DFT results

At the DFT-PBEsol level, the (100) facet of CsCuO (#63) (film 11.8 angstroms in thickness) shows an average nearest-neighbor distance ⟨dNN⟩ of 2.182 angstrom, a film thickness (nucleus to nucleus) of 8.943 angstrom and a smallest interatomic separation of 1.818 angstrom.
According to DFT-PBE, a film with its surfaces parallel to the (0001) planes of Co (cobalt) (approximately 14 Å thick, with Pd on the outermost Co sites) has an average nearest-neighbor distance ⟨dNN⟩ of 2.466 angstrom, a thickness t measured between outermost atomic centres of 12.51 angstrom and a distance from a substituted site to the nearest host atom in the film of 2.673 angstrom.
According to DFT-PBE, the (100) facet of MgZnO2 (#59) (film 6.1 angstroms in thickness) (remark: doubtful: the cells may differ in a second way, such as a distortion that only some of them made, so their differences needn't come from the stated change) has an average nearest-neighbor distance ⟨dNN⟩ of 1.990 angstrom, a film thickness (nucleus to nucleus) of 8.093 angstrom and a smallest interatomic separation of 1.954 angstrom.
According to DFT-PBEsol, the (010) surface of marcasite FeTe2 (Pnnm) (9.2 Å film) (remark: doubtful) has an average nearest-neighbor distance ⟨dNN⟩ of 2.464 angstrom, a film thickness (nucleus to nucleus) of 8.063 angstrom and a smallest interatomic separation of 2.397 angstrom.
According to DFT-PBEsol, the (001) surface of PdNiGeSi (P21/m) (12.0 Å film) has an average nearest-neighbor distance ⟨dNN⟩ of 2.338 angstrom, a film thickness (nucleus to nucleus) of 10.99 angstrom and a smallest interatomic separation of 2.256 angstrom.
According to DFT-PBEsol, the (100) facet of Sr2MgWO6 (strontium magnesium tungstate) (#87) (film 11.1 angstroms in thickness) has an average nearest-neighbor distance ⟨dNN⟩ of 2.004 angstrom, a film thickness (nucleus to nucleus) of 10.62 angstrom and a smallest interatomic separation of 1.810 angstrom.
According to PBE+D3(BJ), a freestanding sheet of 2H-lead iodide (2L) has an average nearest-neighbor distance ⟨dNN⟩ of 3.240 angstrom, a thickness t measured between outermost atomic centres of 10.80 angstrom and an average layer spacing d_avg of 7.004 angstrom.
At the DFT (r2SCAN) level, the (10-10) surface of hcp Y (P63/mmc) (15.6 Å film) shows an average nearest-neighbor distance ⟨dNN⟩ of 3.513 angstrom, a film thickness (nucleus to nucleus) of 13.60 angstrom and a smallest interatomic separation of 3.451 angstrom.
At the DFT-PBEsol level, the (001) facet of rock-salt hafnium carbide (#225) (film 9.2 angstroms in thickness) shows an average nearest-neighbor distance ⟨dNN⟩ of 2.254 angstrom, a film thickness (nucleus to nucleus) of 6.920 angstrom and a smallest interatomic separation of 2.211 angstrom.
According to DFT-PBE, the (001) surface of rock-salt BaS (Fm-3m) (9.6 Å film) has an average nearest-neighbor distance ⟨dNN⟩ of 3.157 angstrom, a film thickness (nucleus to nucleus) of 6.331 angstrom and a smallest interatomic separation of 3.148 angstrom.
At the DFT-PBEsol level, the (100) surface of K2HgO2 (I4/mmm) (3.9 Å film) shows an average nearest-neighbor distance ⟨dNN⟩ of 2.181 angstrom, a film thickness (nucleus to nucleus) of 2.783 angstrom and a smallest interatomic separation of 1.975 angstrom.
According to DFT-PBE, the (100) facet of CoAuAs2S2 (#4) (film 17.6 angstroms in thickness) has an average nearest-neighbor distance ⟨dNN⟩ of 2.350 angstrom, a film thickness (nucleus to nucleus) of 16.14 angstrom and a smallest interatomic separation of 2.201 angstrom.
According to DFT-PBE, the (11-20) facet of Mg2CdZnO4 (#156) (film 6.7 angstroms in thickness) has an average nearest-neighbor distance ⟨dNN⟩ of 1.960 angstrom, a film thickness (nucleus to nucleus) of 5.660 angstrom and a smallest interatomic separation of 1.881 angstrom.
According to DFT-PBE, a (010) film of HfZrO4 (about 10 Å thick (on the ordered crystal's own axes), with S for the outermost O) has an average nearest-neighbor distance ⟨dNN⟩ of 2.182 angstrom, a thickness t measured between outermost atomic centres of 10.03 angstrom and a distance from a substituted site to the nearest host atom in the film of 2.602 angstrom.
According to DFT (r2SCAN), the (110) facet of SrCaN (#10) (film 9.5 angstroms in thickness) has an average nearest-neighbor distance ⟨dNN⟩ of 2.412 angstrom, a film thickness (nucleus to nucleus) of 8.002 angstrom and a smallest interatomic separation of 2.319 angstrom.
According to PBE+D3(BJ), a freestanding sheet of alpha-silver(II) fluoride (2L) has an average nearest-neighbor distance ⟨dNN⟩ of 2.082 angstrom and an average layer spacing d_avg of 3.054 angstrom.